First-principles data

Task: estimate the r2SCAN meta-GGA result for TaTi (P4/nmm, No. 129) ((100) plane strained biaxially by -1.5%).
Answer: length of lattice vector c 6.371 Å, density 10.87 g/cm^3, average nearest-neighbor distance ⟨d_NN⟩ 2.819 Å, shortest Ta nearest-neighbour distance 2.815 Å, maximum first-shell Ta–neighbour separation r_max 3.370 Å and strain perpendicular to the (100) plane 1.897 %